{"formula": "OH-terminated amorphous SiO₂ (4.1 OH nm⁻²)", "case": "reaction O-[C3H9Si]* + MoCl5 → O-MoCl4* + [C3H9Si]Cl at a full inhibitor layer of (dimethylamino)trimethylsilane (bound by SiMe3(NMe2) + H* → SiC3H9* + C2H7N; 2.8 per nm²), less one molecule per cell,, 1.45 nm² cell", "xc": "r²SCAN+rVV10", "remark": "not checked against measurements; an unconfirmed saddle; one patch of a glass that a learned potential made; the slab has a lower form", "saddle-point energy relative to the isolated reactants [eV]": 1.19, "activation energy from the adsorbed state [eV]": 1.85}